Crystal; System; Method; Remark; Result
underdense amorphous InGaZnO4 of density 4.75 g/cm³; "O atom (of a hydroxyl; neighbours In at 2.18 Å (which has 5 O), In at 2.20 Å (6 O); H at 0.970 Å; 0.97 Å from the defect) at interstitial H (charge +1; as a hydroxyl; nearest metals In at 2.6 Å, In at 2.6 Å, Ga at 2.8 Å, Zn at 3.4 Å and In at 3.5 Å), spectral broadening 1 eV, measured ZnO peak used as the energy calibration standard"; r2SCAN with half a core hole; "not checked against measurements; a learned potential made the glass"; "peak cross-section of the O K-edge absorption (1st of 3 peaks) 1.16 Mb; peak cross-section of the O K-edge absorption (2nd of 3 peaks) 1.17 Mb; peak cross-section of the O K-edge absorption (3rd of 3 peaks) 0.45 Mb"
α-quartz silicon dioxide; B-C pair (B_Si–C_Si), charge 0, spin 1/2, about C1 symmetry, nucleus: O with 1 Si at 1.66 Å, with the most spin; DD-PBE0 on HSE06 geometries; -; "isotropic ¹⁷O hyperfine coupling a -47.3 MHz; axial ¹⁷O hyperfine coupling b (A∥ = a + 2b) -137 MHz; quadrupole coupling eQVzz/h of ¹⁷O -16.2 MHz; net spin on the atom (in its Voronoi cell) 0.955 electrons"